DFT results

When Si(CH3)3(OC(CH3)(CHC(CH3)(O))) adsorbed on Ru(0001) is calculated with detailed balance with unit sticking on rev-vdW-DF2 (remark: this method missed its lab check on binding energies), the log10 of the desorption rate constant in s⁻¹ (200 °C) is -6.3, the log10 of the desorption rate constant in s⁻¹ (300 °C) is -1.6 and the log10 of the desorption rate constant in s⁻¹ (400 °C) is 1.7.